Within hybrid DFT (HSE06), interstitial H near the interface of pseudomorphic Al0.25Ga0.75As on GaAs(001) (5.7 Å into the GaAs from interface 1, bonded to 1 As + 1 Ga at charge +1, bonded to 1 Ga at charge -1) (remark: one site in one model; shallow levels aren't counted; its depth differs with its charge) is found to have a stable charge with the Fermi level at the VBM of GaAs of 1 e and a stable charge with the Fermi level at the CBM of GaAs of -1 e.

Within HISS, the arsenic vacancy (V_As) close to the interface of gallium-terminated GaAs(001) with Al2O3 (site 1.7 Å inside GaAs from interface 1, where the upper (001) face of GaAs, terminated by cations, meets Al2O3, with 4 Ga nearest neighbours) (remark: one site in one model; shallow levels aren't counted; the defect moves or rebonds away from this site; includes a wider rearrangement of the stack; a lower state of another sort isn't counted) is found to have a stable charge with the Fermi level at the VBM of GaAs of 1 e and a stable charge with the Fermi level at the CBM of GaAs of -3 e.